First-principles data

When one impact of a neutral 50 eV Ar atom on bare Cu(111) surface (incident at 75° from the normal, on a line that passes 1.76 Å from Cu at the top and 1.16 Å from Cu at the top, slab at 0 K, depths below the host's highest atom, negative above it) is calculated with r²SCAN molecular dynamics (remark: one trajectory, not a mean), the kinetic energy of the slab (at 145.6 fs) is 0.62 eV and the kinetic energy of the slab (at 189.8 fs) is 0.66 eV.
When one impact of a neutral 50 eV Kr atom on Si(100)-(2×1), with one Cl on each dimer atom (incident along the normal, on a line that passes 1.91 Å from Si 1.2 Å below the top and 0.14 Å from Si 2.5 Å below the top, slab at 0 K, depths below the host's highest atom, negative above it) is calculated with r²SCAN molecular dynamics (remark: one trajectory, not a mean), the kinetic energy of the slab (at 38 fs) is 0.69 eV, the kinetic energy of the slab (at 44.3 fs) is 0.81 eV, the kinetic energy of the slab (at 58.2 fs) is 8.83 eV, the kinetic energy of the slab (at 117 fs) is 22.42 eV, the kinetic energy of the slab (at 316.2 fs) is 7.63 eV and the kinetic energy of the slab (at 583.2 fs) is 6.05 eV.
When one impact of a neutral 50 eV Ar atom on a-SiO₂ surface at a free OH coverage of 1.4 per nm² (incident along the normal, aimed at a point 0.1 Å from the highest Si atom, on a line that passes 1.28 Å from O at the top and 1.96 Å from H 0.1 Å above the top, slab at 0 K, depths below the host's highest atom, negative above it) is calculated with r²SCAN molecular dynamics (remark: one trajectory, not a mean; a learned potential made the glass), the kinetic energy of the slab (at 32.6 fs) is 31.64 eV, the kinetic energy of the slab (at 49.2 fs) is 23.82 eV, the kinetic energy of the slab (at 64.8 fs) is 21.66 eV, the kinetic energy of the slab (at 79.8 fs) is 17.28 eV, the kinetic energy of the slab (at 121.1 fs) is 13.11 eV and the kinetic energy of the slab (at 365.2 fs) is 10.30 eV.
We ran r²SCAN molecular dynamics on one impact of a neutral 25 eV Kr atom on Mo(110)-(2×1)-O, 0.5 ML O in threefold hollow sites (incident along the normal, on a line that passes 0.97 Å from Mo 0.1 Å below the top and 1.70 Å from Mo at the top, slab at 0 K, depths below the host's highest atom, negative above it) (remark: one trajectory, not a mean) and found that its kinetic energy of the slab (at 255.9 fs) is 9.23 eV and its kinetic energy of the slab (at 339.9 fs) is 5.96 eV.